Calculated properties

When a free-standing (211) film of 2 cation layers cut from antipolar orthorhombic (Pbca) HfO2 (indexed on a 10.0 × 5.2 × 5.0 Å cell, bare) is calculated with one-shot HSE06 on r²SCAN+rVV10 orbitals and geometries (remark: not checked against measurements; the k-mesh can miss a band edge), the EA (bulk band edge, mean of both faces) is 2.12 eV.
We ran one-shot HSE06 on r²SCAN+rVV10 orbitals and geometries on a vacuum-separated ZrO2 (100) slab containing 2 cation planes and constructed from the antipolar orthorhombic structure (space group Pbca) (clean slab, indexed to a 10.1 × 5.3 × 5.1 Å bulk cell) (remark: not checked against measurements; the k-mesh can miss a band edge) and found that its EA (bulk band edge, mean of both faces) is 2.48 eV.
When a free-standing (010) film of 4 cation layers cut from polar orthorhombic (Pca21) Hf0.5Zr0.5O2 (polar axis c, Hf and Zr in alternate planes, with 2 × (O replaced by 2 F) on each face per 27 Å² cell) is calculated with HSE06 on r²SCAN+rVV10 geometries (remark: not checked against measurements; it may have no barrier to the lower form; only metastable; the k-mesh can miss a band edge), the electron affinity from the bulk band edge for the surface with the higher vacuum level is 5.18 eV and the EA (bulk band edge, lower-vacuum-level surface) is 2.93 eV.
We ran r²SCAN+rVV10 on a free-standing rutile (P42/mnm) TiO2(001) slab with 10 cation layers (2 by 2 cell, each surface having taken up 4 NH3 for every 84 Å²) (remark: not checked against measurements; sensitive to the arrangement of H; the k-mesh can miss a band edge) and found that its EA (bulk band edge, mean of both faces) is 1.76 eV.